Computed values

At the r²SCAN+SOC level, Hf₄PdAg intermetallic in Cmmm shows a V/N of 19.8 Å³/atom.
At the r2SCAN level, Cd₃Zn₄Se₇ (cadmium zinc selenide) in R3 shows a V/N of 25.2 Å³/atom.
According to WC, SnSi₅ (tin silicide) in I4̄m2 has an incompressibility of 80 GPa.
According to r²SCANh, BaCaAg2Te2F2 in P4mm has a calculated band gap Eg of 2.36 eV.